Computed values

Mn5Fe2 in C2/c, (010) surface by r2SCAN meta-GGA -> workfunction 4.3 eV
Sm5Ga2Te2 in Cmce by r2SCAN meta-GGA -> ΔEf -1.1 eV per atom
Ti2SnO6 in P-31m by HSE06 hybrid DFT -> calculated band gap 3.5 eV
zircon-type hafnium silicate by r2SCAN meta-GGA -> dimensionless Fröhlich parameter α (electrons) 4.78, large electron polaron binding energy 395.7 meV, Fröhlich coupling constant for holes 4.22, hole Fröhlich polaron binding energy E_pol 346.1 meV, optical dielectric constant entering the Fröhlich polaron model 3.71, static dielectric constant used in the polaron calculation 11.6
Sr2AgGe3 in Fmmm by r2SCAN meta-GGA -> K0 54 GPa
RbBi4Se7 in C2/m by HSE06 hybrid DFT -> calculated direct band gap 1.43 eV, calculated energy gap including spin-orbit interaction 0.91 eV
W18Si36C in P-4m2, no spin by r2SCAN meta-GGA -> ρ 9.84 g/cm³, cohesive energy per atom 6.00 eV per atom, N(EF) 0.144 per eV per atom
Pb3ZrTi2O9 in Pmm2 by r2SCAN meta-GGA -> K0 91 GPa
Ta3C in C2/m by r2SCAN meta-GGA -> K0 240 GPa
CrB-type ZrAl by r2SCAN meta-GGA -> shear modulus 75 GPa, Young's modulus E 184 GPa
LiHgAsO4 in Cmcm by r2SCAN meta-GGA -> volume 13 Å^3/atom
Fe2MnSi in Fm-3m by r2SCAN meta-GGA -> K0 223 GPa
Co2(HPO2S)(HPO3)·2H2O in Pca2_1 by r2SCAN+rVV10 -> magnetization M 0.0 μB/atom
K6MgO4 in P6_3mc, (10-10) surface by r2SCAN meta-GGA -> surface energy σ 0.3 J/m²
Pr2NiZn in P21/m by r2SCAN meta-GGA -> ΔEf -0.3 eV per atom
Ca2Rh2Zn in Immm by r2SCAN meta-GGA -> ΔEf -0.5 eV per atom
SrNi2Ga2 in I4/mmm by r2SCAN meta-GGA -> magnetization M 0.0 μB/atom
ZnBeSi2N4 in I-4, (112) surface by r2SCAN meta-GGA (remark: may be polar) -> surface energy σ 3.0 J/m²
γ-CuI in F-43m, (100) surface by HSE06, as a correction to r2SCAN+rVV10 (remark: about 0.4 eV less on a face of like energy) -> ionization potential from the HSE06 hybrid functional 5.97 eV, depth of the HSE06 conduction band minimum below the vacuum level 3.25 eV; vs experiment: CuI (F-43m): ionisation energy = 6 eV (photoemission threshold), electron affinity = 3 eV
Zr2InN MAX phase, (10-10) surface by r2SCAN meta-GGA (remark: on (10−10), O next to Zr, H to In and Zr) -> Ea(H2O* dissociation, r2SCAN) 0.41 eV, H2O dissociation TS energy (r2SCAN) -0.432 eV
K4OsO4 in C2/m by r2SCAN meta-GGA -> shear modulus 17 GPa, Young's modulus E 43 GPa
Y12Al3O5 in Ia-3d by r2SCAN meta-GGA -> ρ 4.49 g/cm³, energy relative to competing phases 115 meV/atom, cohesive energy per atom 5.37 eV per atom, N(EF) 0.42 per eV per atom
Fe8Ni in I4/mmm, (101) surface by r2SCAN meta-GGA -> workfunction 4.0 eV
CuBe15S16 in I-42m by r2SCAN meta-GGA -> ρ 2.52 g/cm³, energy relative to competing phases 25 meV/atom, cohesive energy per atom 4.51 eV per atom